crystal  symmetry  case  functional  ground-state q_Bader(O) [e]  change in O Bader charge relative to the perfect crystal [e]
monoclinic IGZO  P2/m  Li(Zn)–H(i) center, Ga and Zn ordered in rows, charge 0, atom: O with 1 H at 1.00 Å, 1 Ga at 1.91 Å, 1 Zn at 2.03 Å and 1 Li at 2.08 Å, 1.0 Å from the defect  r2SCAN  -1.35  -0.05